{"compound": "Nb5Si", "space_group": "Cmmm", "method": "LDA", "density of states within about 0.4 eV of the Fermi energy [states/eV per atom]": 0.883}
{"compound": "BaZnO2", "space_group": "P3121", "method": "HSE06", "formation enthalpy [eV/atom]": -2.11}
{"compound": "antiperovskite La3AlC", "method": "AM05", "mean atomic volume [Å³/atom]": 27.1}
{"compound": "VNi6Sn", "space_group": "P4/mmm", "method": "HSE06", "remark": "without LO-TO splitting", "highest-frequency Γ mode without LO–TO splitting [cm⁻¹]": 292}
{"compound": "Cd2ZnSeTe2", "space_group": "Cmc21", "method": "HSE06", "formation enthalpy [eV/atom]": -0.66}
{"compound": "Ni5Al3", "space_group": "Cmmm", "method": "PBEsol", "density of states within about 0.2 eV of the Fermi energy [states/eV per atom]": 0.488}
{"compound": "CuPt4Al5", "space_group": "P4/m", "method": "PET-MAD-S 1.6 (machine-learned potential)", "remark": "doubtful: it relaxed to a cell whose proportions differ from the given one's by over 8%", "C44 [GPa]": 76.10, "Poisson's ratio (Hill)": 0.371, "vL (polycrystal) [km/s]": 4.272, "transverse acoustic velocity vT in polycrystalline form [km/s]": 1.934, "θD from the mean sound velocity [K]": 268.1}
{"compound": "ordered Cd0.8Hg0.2S0.8Te0.2", "space_group": "Imm2", "method": "Stillinger-Weber (force field)", "compression modulus [GPa]": 58}